| compound | system | theory | remark | initial-state chemical shift of the Zn 1s binding energy from its mean in the defect-free film [eV] | change in the atom's initial-state Zn 1s binding energy on introducing the defect [eV] |
|---|---|---|---|---|---|
| low-density amorphous InGaZnO4 (5.24 g/cm³) | Zn atom (bonded to 4 O; 3.97 Å from the defect) at an O vacancy (charge 0; the missing O was bonded to 2 In and 1 Ga; nearest metals In at 1.7 Å, In at 1.8 Å, Ga at 2.2 Å, Ga at 2.9 Å and In at 3.4 Å) | DFT (r2SCAN) | not checked against measurements; a learned potential made the glass; with the core hole its sign may differ | 0.10 | -0.09 |